Sr2Ir2Si in C2/c, (100) surface, 9.6 Å film | vdW-DF-cx | density of states within about 0.2 eV of the Fermi level: 0.705 states/eV per atom
Sc4Pd2NiZn in R-3m | r²SCAN | density of states within about 0.2 eV of the Fermi level: 0.705 states/eV per atom
tetragonal Rh3Ni(100) in I4/mmm, tetragonal, 3.7 Å film | r²SCAN | density of states within about 0.2 eV of the Fermi level: 1.168 states/eV per atom | spin polarisation near the Fermi level: -42.76 % | largest spin moment on one atom: 1.264 μB
B19 VPt(001), 4.7 Å film | r2SCAN+SOC | density of states within about 0.2 eV of the Fermi level: 1.253 states/eV per atom